{"compound": "non-crystalline HfO2 with 6.7 surface OH groups per square nanometer", "system": "reaction O-H* + HfCl4 → O-HfCl3* + HCl at a full inhibitor layer of 1-hexyne (bound by BuCCH + OH* → C6H9* + H2O; 5.0 per nm²), less one molecule per cell,, 1.19 nm² slab cell, gas phase at 10 Pa", "method": "transition-state theory on ωB97M-V//r2SCAN+rVV10", "remark": "not checked against measurements; from a constrained structure, not a true saddle; one patch of a glass that a learned potential made; the separated products may be too high; the true top may be higher; with estimated vibrations", "log10(r_net / s⁻¹) per site at 150 °C, competing reactions neglected": 4.1, "log10(r_net / s⁻¹) per site at 250 °C, competing reactions neglected": 3.8, "log10(r_net / s⁻¹) per site at 350 °C, competing reactions neglected": 3.2}
{"compound": "non-crystalline Al2O3 with 7.2 surface OH groups per square nanometer", "system": "reaction O-H* + SiHCl3 → O-SiCl3* + H2, 1.11 nm² slab cell, gas phase at 10 Pa", "method": "transition-state theory on HSE06-D3(BJ)//r2SCAN+rVV10", "remark": "r2SCAN+rVV10 missed its lab check on sticking probabilities; a higher saddle may lie on the way; includes a surface proton's move; one patch of a glass that a learned potential made; other bonds change too; the slab has a lower form", "log10(r_net / s⁻¹) per site at 150 °C, competing reactions neglected": 3.4, "log10(r_net / s⁻¹) per site at 250 °C, competing reactions neglected": 2.6, "log10(r_net / s⁻¹) per site at 350 °C, competing reactions neglected": 2.0, "log10(r_net / s⁻¹) per site at 450 °C, competing reactions neglected": 1.5}
{"compound": "clean Ru(0001)", "system": "reaction Hf(NMe2)4 → C8H23HfN4* + H* (by C-H scission; Hf(NMe2)4 = tetrakis(dimethylamido)hafnium) at a full inhibitor layer of benzenethiol (bound by PhSH → C6H5S* + ½ H2; 1.9 per nm²), less one molecule per cell,, 1.57 nm² slab cell, gas phase at 10 Pa", "method": "transition-state theory on rev-vdW-DF2//r2SCAN+rVV10", "remark": "not checked against measurements; assumes that the H is carried off; with estimated vibrations", "log10(r_net / s⁻¹) per site at 150 °C, competing reactions neglected": 4.1, "log10(r_net / s⁻¹) per site at 250 °C, competing reactions neglected": 4.1, "log10(r_net / s⁻¹) per site at 350 °C, competing reactions neglected": 4.0}
{"compound": "clean Pt(111)", "system": "reaction C4H7O* → C3H7* + CO* at a full inhibitor layer of butanal (bound by butanal → C4H7O* + ½ H2; 5.4 per nm²), 1.67 nm² supercell", "method": "transition-state theory on optB88-vdW//r2SCAN+rVV10", "remark": "r2SCAN+rVV10 missed its lab check on layers' densities and losses; other bonds change too; the loss may only thin the layer; the product can fall back, so it assumes a further step that takes 1 s; the products may lie far above their lowest places; the reference surface relaxed to a lower form; with estimated vibrations", "log10(r_net / s⁻¹) per site at 150 °C, competing reactions neglected": -6.6, "log10(r_net / s⁻¹) per site at 250 °C, competing reactions neglected": -2.7, "log10(r_net / s⁻¹) per site at 350 °C, competing reactions neglected": -0.6, "log10(r_net / s⁻¹) per site at 450 °C, competing reactions neglected": -0.4}
{"compound": "clean Cu(111)", "system": "reaction Ru(EtCp)2 → C14H17Ru* + H* (by C-H scission; Ru(EtCp)2 = bis(ethylcyclopentadienyl)ruthenium) at a full inhibitor layer of butyl(dimethylamino)dimethylsilane (bound by SiMe2(nBu)(NMe2) → SiC8H20N* + ½ H2; 1.3 per nm²), 1.48 nm² slab cell, gas phase at 10 Pa", "method": "transition-state theory on optB88-vdW//r2SCAN+rVV10", "remark": "not checked against measurements; an unconfirmed saddle; assumes that the H is carried off; with estimated vibrations", "log10(r_net / s⁻¹) per site at 150 °C, competing reactions neglected": -9.6, "log10(r_net / s⁻¹) per site at 250 °C, competing reactions neglected": -7.9, "log10(r_net / s⁻¹) per site at 350 °C, competing reactions neglected": -6.7}
{"compound": "bare Mo(110)", "system": "reaction MoF6 → MoF4* + F* + F* at a full inhibitor layer of pyridine (bound by pyridine → C5H4N* + ½ H2; 4.6 per nm²), 1.54 nm² cell, gas at 10 Pa", "method": "transition-state theory on rev-vdW-DF2//r2SCAN+rVV10", "remark": "not checked against measurements; each molecule is taken to wait as the bound ion; from a constrained structure, not a true saddle; the adsorbed precursor is ionized, so this holds only at about one per cell; the inhibitors move aside, over an unknown barrier; the product can fall back, so it assumes a further step that takes 1 s; the top may be a constrained point on the way into the layer; with estimated vibrations", "log10(r_net / s⁻¹) per site at 250 °C, competing reactions neglected": -4.5, "log10(r_net / s⁻¹) per site at 400 °C, competing reactions neglected": -3.7, "log10(r_net / s⁻¹) per site at 550 °C, competing reactions neglected": -3.5}
{"compound": "clean TiN(100) surface", "system": "reaction Y(MeCp)3 → Y(MeCp)2* + MeCp* (Y(MeCp)3 = tris(methylcyclopentadienyl)yttrium) at a full inhibitor layer of butanethiol (bound by BuSH → C4H9S* + ½ H2; 5.6 per nm²), less one molecule per cell,, 1.78 nm² slab cell, gas phase at 10 Pa", "method": "transition-state theory on optB88-vdW//r2SCAN+rVV10", "remark": "not checked against measurements; a surface atom is drawn up, over an unknown barrier; from a constrained structure, not a true saddle; its electronic state is in doubt; the final products' energy is unknown; the reference layer relaxed to a lower form; with estimated vibrations", "log10(r_net / s⁻¹) per site at 150 °C, competing reactions neglected": -84.0, "log10(r_net / s⁻¹) per site at 250 °C, competing reactions neglected": -68.4, "log10(r_net / s⁻¹) per site at 350 °C, competing reactions neglected": -57.8}
{"compound": "non-crystalline SiO2 with 4.1 surface OH groups per square nanometer", "system": "reaction C4H7O2* + H2 → nPrCOOH + H* at a full inhibitor layer of butanoic acid (bound by nPrCOOH + OH* → C4H7O2* + H2O; 3.4 per nm²), 1.45 nm² slab cell, gas phase at 10 Pa", "method": "transition-state theory on r2SCAN+rVV10", "remark": "this method missed its lab check on layers' densities and losses; a lower path may exist; one patch of a glass that a learned potential made; the loss may only thin the layer; the saddle covers only part of the step; the slab has a lower form", "log10(r_net / s⁻¹) per site at 150 °C, competing reactions neglected": -15.5, "log10(r_net / s⁻¹) per site at 250 °C, competing reactions neglected": -12.1, "log10(r_net / s⁻¹) per site at 350 °C, competing reactions neglected": -9.9, "log10(r_net / s⁻¹) per site at 450 °C, competing reactions neglected": -8.2}
{"compound": "amorphous Si3N4 with 4.3 F and 4.3 NH per nm²", "system": "reaction N-H* + Ru(PhEt)(Et-chd) → N-Ru(Et-chd)(PhEt·H)* (Ru(PhEt)(Et-chd) = (1-ethyl-1,4-cyclohexadiene)(ethylbenzene)ruthenium), 1.16 nm² cell, gas at 10 Pa", "method": "transition-state theory on r2SCAN+rVV10", "remark": "this method missed its lab check on sticking probabilities; a higher saddle may lie on the way; a lower path may exist; crowded by its periodic images; its edge-sharing tetrahedra may be unusually reactive; one patch of a glass that a learned potential made; the product can fall back, so it assumes a further step that takes 1 s; the slab has a lower form; with estimated vibrations", "log10(r_net / s⁻¹) per site at 150 °C, competing reactions neglected": -17.5, "log10(r_net / s⁻¹) per site at 250 °C, competing reactions neglected": -16.2, "log10(r_net / s⁻¹) per site at 350 °C, competing reactions neglected": -16.2, "log10(r_net / s⁻¹) per site at 450 °C, competing reactions neglected": -16.1}
{"compound": "clean W(110)", "system": "reaction AlCl3 → AlCl2* + Cl* at a full inhibitor layer of butanethiol (bound by BuSH → C4H9S* + ½ H2; 6.1 per nm²), 1.48 nm² slab cell, gas phase at 10 Pa", "method": "transition-state theory on rev-vdW-DF2//r2SCAN+rVV10", "remark": "not checked against measurements; from a constrained structure, not a true saddle; the inhibitors move aside, over an unknown barrier; the top may be a constrained point on the way into the layer; with estimated vibrations", "log10(r_net / s⁻¹) per site at 150 °C, competing reactions neglected": -32.2, "log10(r_net / s⁻¹) per site at 250 °C, competing reactions neglected": -25.9, "log10(r_net / s⁻¹) per site at 350 °C, competing reactions neglected": -21.6}
{"compound": "Si(110):H with one Si–H bond per top-layer atom", "system": "reaction Si-H* + Hf(NEtMe)4 → Si-Hf(NEtMe)3* + HNEtMe (Hf(NEtMe)4 = tetrakis(ethylmethylamido)hafnium), 1.25 nm² slab cell, gas phase at 10 Pa", "method": "transition-state theory on ωB97M-V//r2SCAN+rVV10", "remark": "r2SCAN+rVV10 missed its lab check on sticking probabilities; a higher saddle may lie on the way; crowded by its periodic images", "log10(r_net / s⁻¹) per site at 150 °C, competing reactions neglected": -4.7, "log10(r_net / s⁻¹) per site at 250 °C, competing reactions neglected": -4.3, "log10(r_net / s⁻¹) per site at 350 °C, competing reactions neglected": -4.1, "log10(r_net / s⁻¹) per site at 450 °C, competing reactions neglected": -3.9}
{"compound": "amorphous MoO3 with 4.1 OH per nm² (a model of molybdenum's native oxide), carrying the product of O-H* + Ru(EtCp)(dmpd) → O-Ru(EtCp)* + Hdmpd", "system": "reaction Ru(EtCp)* + H2 → RuH(EtCp)* + H* (with that H on an atom that held the fragment), 1.46 nm² slab cell, gas phase at 10 Pa", "method": "transition-state theory on r2SCAN+rVV10", "remark": "not checked against measurements; from a constrained structure, not a true saddle; one patch of a glass that a learned potential made; the precursor's own reaction is doubtful; the product can fall back, so it assumes a further step that takes 1 s; with estimated vibrations", "log10(r_net / s⁻¹) per site at 150 °C, competing reactions neglected": -7.7, "log10(r_net / s⁻¹) per site at 250 °C, competing reactions neglected": -8.2, "log10(r_net / s⁻¹) per site at 350 °C, competing reactions neglected": -8.5, "log10(r_net / s⁻¹) per site at 450 °C, competing reactions neglected": -8.8}
{"compound": "La2O3(0001) (hexagonal, hydroxylated, 10.0 OH/nm²)", "system": "reaction MoCl5 → MoCl4* + Cl*, 1.20 nm² slab cell, gas phase at 10 Pa", "method": "transition-state theory on rev-vdW-DF2//r2SCAN+rVV10", "remark": "this method missed its lab check on sticking probabilities; a higher saddle may lie on the way; a lower path may exist; includes a rearrangement of the surface; other bonds change too; the product can fall back, so it assumes a further step that takes 1 s; the slab has a lower form; the surface has many forms, and lower ones may exist", "log10(r_net / s⁻¹) per site at 150 °C, competing reactions neglected": -0.3, "log10(r_net / s⁻¹) per site at 250 °C, competing reactions neglected": 0.0, "log10(r_net / s⁻¹) per site at 350 °C, competing reactions neglected": 0.2, "log10(r_net / s⁻¹) per site at 450 °C, competing reactions neglected": 0.3}
{"compound": "unpassivated, adsorbate-free p(2x2) Ge(100) with asymmetric surface dimers", "system": "reaction Ge2H6 → GeH3* + GeH3*, 1.28 nm² slab cell, gas phase at 10 Pa", "method": "transition-state theory on optB88-vdW//r2SCAN+rVV10", "remark": "r2SCAN+rVV10 missed its lab check on sticking probabilities; a lower path may exist; an approximate top, which may be no true saddle", "log10(r_net / s⁻¹) per site at 150 °C, competing reactions neglected": -0.5, "log10(r_net / s⁻¹) per site at 250 °C, competing reactions neglected": -0.3, "log10(r_net / s⁻¹) per site at 350 °C, competing reactions neglected": -0.2, "log10(r_net / s⁻¹) per site at 450 °C, competing reactions neglected": -0.2}
{"compound": "bare Co(0001)", "system": "reaction CoCp(CO)2 → Co(CO)2* + C5H5* (CoCp(CO)2 = dicarbonyl(cyclopentadienyl)cobalt) at a full inhibitor layer of (dimethylamino)trimethylsilane (bound by SiMe3(NMe2) → SiC5H14N* + ½ H2; 2.0 per nm²), less one molecule per cell,, 1.47 nm² cell, gas at 10 Pa", "method": "transition-state theory on optB88-vdW//r2SCAN+rVV10", "remark": "not checked against measurements; from a constrained structure, not a true saddle; other bonds change too; the product can fall back, so it assumes a further step that takes 1 s; with estimated vibrations", "log10(r_net / s⁻¹) per site at 150 °C, competing reactions neglected": -3.1, "log10(r_net / s⁻¹) per site at 250 °C, competing reactions neglected": -2.5, "log10(r_net / s⁻¹) per site at 350 °C, competing reactions neglected": -2.0}